Simulation summary

- SiO<sub>2</sub>(101) (α-cristobalite, 4.9 single silanols/nm²), band of the O-H stretch of OH bonded to Si (one mode per cell) at the reacting site after the step O-HfCl3* + H2O2 → O-HfCl2(OOH)* + HCl (earlier: HfCl4 binds at O-H and loses Cl as HCl), 1.6 nm² supercell: HSE06-D3(BJ) (remark: the product may have lower forms) mean bond distance of the stretching bonds 0.959 Å